crystal, system, theory, remark, result
"amorphous mixed oxide of indium, gallium and zinc in the atomic proportions 3:1:1", "O atom (neighbours Ga at 2.04 Å (which has 5 O), In at 2.14 Å (5 O), Zn at 2.18 Å (4 O), In at 2.29 Å (6 O); 2.96 Å from the defect) at an O vacancy (charge +2; the missing O was bonded to 4 In; nearest metals In at 2.2 Å, In at 2.6 Å, In at 2.7 Å, In at 3.1 Å and In at 3.6 Å), broadened by 1 eV, energy scale aligned to the experimental peak of ZnO", r2SCAN with a full core hole, not checked against measurements; a learned potential made the glass, peak cross-section of the O K-edge absorption (1st of 3 peaks) 1.25 Mb; peak cross-section of the O K-edge absorption (2nd of 3 peaks) 0.73 Mb; peak cross-section of the O K-edge absorption (3rd of 3 peaks) 0.34 Mb
NH2 on chd-precovered Ru(10-15) (1.2 chd/nm²), "1.69 nm² cell, chd: 1,3-cyclohexadiene", optB88-vdW//rev-vdW-DF2, the same calculation in rev-vdW-DF2 missed its lab check on clean surfaces, formation energy (against NH3(g) and H2(g)) -1.12 eV